Simulation summary

tetragonal Ti₂NbCu₁₂ [I4/m], at 15 GPa / r2SCAN+SOC / density of states N(E) averaged over approximately E_F ± 0.4 eV: 0.496 states/eV per atom
HfTi2N3 [C2/m], -1% biaxial strain in the (010) plane / SCAN / density of states N(E) averaged over approximately E_F ± 0.4 eV: 0.378 states/eV per atom